Calculated properties

r²SCAN on r²SCAN+rVV10 geometries gives 2H-MoS2 (P63/mmc) substitutionally doped with zirconium to 3.7×10²⁰ cm⁻³ (2% of the molybdenum sites) (bulk layered compound, periodic impurities in the neutral charge state, lattice vectors from r2SCAN+rVV10 before doping, SOC off) (remark: not checked against measurements; its carriers just fill a band of the ordered array, and might be free in a random alloy) a computed ΔE_g on doping (host-like band edges) of -0.061 eV.
LAK on r²SCAN+rVV10 geometries gives 2H-WS2 (P63/mmc) with Sb on 1% of the S sites (3.7×10²⁰ cm⁻³) (bulk layered crystal, periodic array of neutral dopants, at the undoped r2SCAN+rVV10 lattice, no spin-orbit coupling) (remark: the same calculation in HSE06 missed its lab check) a computed ΔE_g on doping (host-like band edges) of -0.044 eV.
r2SCAN predicts that Ge (Fd-3m) with Ti on 1.56% of the Ge sites (6.8×10²⁰ cm⁻³) (periodic array of neutral dopants, at the undoped r2SCAN lattice, no spin-orbit coupling, conduction band edge taken at L) (remark: the same calculation in HSE06 missed its lab check; other states lie between the host-like edges; the band edge that is followed isn't the host's outermost in this method) has a computed ΔE_g on doping (host-like band edges) of 0.234 eV.
TASK on r²SCAN geometries predicts that α-Ga2O3 (R-3c) with H on 2.08% of the O sites (1.3×10²¹ cm⁻³) (periodic array of neutral dopants, at the undoped r2SCAN lattice, no spin-orbit coupling) (remark: the same calculation in HSE06 missed its lab check) has a computed ΔE_g on doping (host-like band edges) of 0.144 eV.
TASK on r²SCAN geometries gives Be-doped InAlP2 (P-4m2, 3.12% of Al sites substituted, 3.4×10²⁰ cm⁻³) (ordered alloy, neutral dopants in a periodic supercell, undoped r2SCAN lattice parameters, without SOC) (remark: the same calculation in HSE06 missed its lab check; the band edge that is followed isn't the host's outermost in this method) a computed ΔE_g on doping (host-like band edges) of -0.018 eV.
r2SCAN predicts that c-Ge (Fd-3m) at a substitutional V doping level of 3.4×10²⁰ cm⁻³ (atomic fraction 0.781%) (periodic dopants in charge state q = 0, undoped lattice parameters from r2SCAN, w/o SOC, CB edge taken as E_c(L)) (remark: the same calculation in HSE06 missed its lab check; the band edge that is followed isn't the host's outermost in this method) has a computed ΔE_g on doping (host-like band edges) of 0.090 eV.
r²SCAN on r²SCAN+rVV10 geometries gives 2H-MoSe2 (P63/mmc) with O on 6.25% of the Se sites (2.0×10²¹ cm⁻³) (bulk layered crystal, periodic array of neutral dopants, at the undoped r2SCAN+rVV10 lattice, no spin-orbit coupling) (remark: the same calculation in HSE06 missed its lab check; other states lie between the host-like edges) a computed ΔE_g on doping (host-like band edges) of -0.054 eV.
HSE06 on r²SCAN geometries predicts that cubic ZnS (F-43m) containing 8.0×10²⁰ cm⁻³ substitutional Cl on S sites (3.12% site fraction) (periodic dopants in the neutral charge state, lattice vectors of the r2SCAN-relaxed undoped host, spin-orbit effects omitted) (remark: this method missed its lab check) has a computed ΔE_g on doping (host-like band edges) of -0.101 eV.
LAK on r²SCAN geometries gives ZnTe (F-43m) with Sb replacing 3.12% of the Te atoms (5.6×10²⁰ cm⁻³) (neutral dopants in a periodic supercell, lattice constants fixed at the undoped r2SCAN+rVV10 values, without SOC) (remark: the same calculation in HSE06 missed its lab check) a computed ΔE_g on doping (host-like band edges) of -0.104 eV.
TASK on r²SCAN geometries predicts that rutile GeO2 (P42/mnm) doped with Nb on 2.08% of the Ge sites (7.5×10²⁰ cm⁻³) (periodic dopants in the neutral charge state, lattice vectors of the r2SCAN-relaxed undoped host, spin-orbit effects omitted) (remark: not checked against measurements; other states lie between the host-like edges) has a computed ΔE_g on doping (host-like band edges) of 0.114 eV.
LAK on r²SCAN geometries gives cubic BN (F-43m) with Se on 6.25% of the N sites (5.3×10²¹ cm⁻³) (periodic array of neutral dopants, at the undoped r2SCAN lattice, no spin-orbit coupling) (remark: the same calculation in HSE06 missed its lab check) a computed ΔE_g on doping (host-like band edges) of -0.809 eV.